At the vdW-DF-cx level, Sm(OH)S·2H2O (Cm) (remark: 4f levels left out) shows a calculated band gap of 3.34 eV.
According to DD-RSH-CAM with spin-orbit coupling, N2 Se1 Zr2 (P6_3/mmc) has a calculated band gap of 1.18 eV.
According to HSE06, Cd1 K2 O6 Se2 (R-3m) has a net magnetization of 0.00 μ_B/atom.
According to HSE06, I1 Te1 Ti1 (C2/m) has a calculated band gap of 1.29 eV.
At the HSE06 level, rubidium thallium telluride (RbTlTe2) (I-4m2) shows a calculated Eg^dir of 0.70 eV.
According to r2SCAN, scandium iron antimonide (ScFeSb) (Pnma) has an atomic volume of 19.1 Å³ per atom.
At the r2SCAN level, cesium mercury fluoride (Cs3Hg4F12) (P4/mmm) shows an atomic volume of 19.4 Å³ per atom.
According to r2SCAN, vanadium rhenium oxide (V2ReO6) (P-31m) has an atomic volume of 10.0 Å³ per atom.
At the PBE+U level, chromium arsenate (I4_1md) shows an energy of the lowest non-altermagnetic order relative to the lowest altermagnetic order of 2.9 meV per magnetic atom, an average AM spin splitting of 0.083 eV and a maximum altermagnetic spin splitting of 0.51 eV.
According to r2SCAN, C1 Ge1 Ta1 Ti1 (P6_3mc) (no spin) has a density ρ of 9.53 g/cc, a cohesive energy of 6.76 eV per atom and a total DOS at the Fermi energy of 0.47 per eV per atom.
At the r2SCAN+rVV10 level, sodium iridium arsenide (NaIr2As2) (I4/mmm) shows a net magnetization of 0.00 μ_B/atom.
According to PBE, MgRh7H2 (P4/mmm) has a density ρ of 10.32 g/cc, an energy above the lowest-energy combination of other phases of 22 meV per atom, a cohesive energy of 4.71 eV per atom and a total DOS at the Fermi energy of 1.03 per eV per atom.
According to HSE06, Cd2PtO4 (Pbam) has an atomic volume of 12.2 Å³ per atom.
According to r2SCAN, vanadium gallium boride (V2GaB) (Cmcm) (remark: the magnetic order is undecided) has a net magnetization of 0.00 μ_B/atom.
According to r2SCAN+U, CsVF3 (R-3m) has a formation energy from the elements of -3.04 eV per atom.
At the r2SCAN level, cerium aluminum silicide (CeAlSi) (I4_1md) shows an atomic volume of 22.0 Å³ per atom.
At the the RPA on formation and cohesion (on PBEsol's orbitals) level, platinum tin antimonide (Pt2SnSb) (P-6m2) (remark: from white Sn) shows a RPA formation energy of -0.54 eV per atom.
According to r2SCAN, lithium scandium titanium oxide (LiScTiO4) (Cmcm) has a formation energy from the elements of -3.26 eV per atom.
According to r2SCAN, intermetallic NaPd (P-6m2) has a formation energy from the elements of -0.06 eV per atom.
At the r2SCAN level, calcium rhodium phosphide (CaRh4P3) (P4/mmm) shows a compression modulus of 167 GPa.
According to r2SCAN, LaNiF7 (P21) has an atomic volume of 14.1 Å³ per atom.
At the PBE level, barium palladium molybdenum oxide (Ba2PdMoO6) (Fm-3m) shows a formation energy from the elements of -2.05 eV per atom.
At the r2SCAN level, Co3Al2Si2 (Cmmm) shows a formation energy from the elements of -0.44 eV per atom.
According to r2SCAN, intermetallic La2RhSn4 (Amm2) has a density ρ of 7.49 g/cc, an energy above the lowest-energy combination of other phases of 29 meV per atom, a cohesive energy of 4.55 eV per atom and a total DOS at the Fermi energy of 0.52 per eV per atom.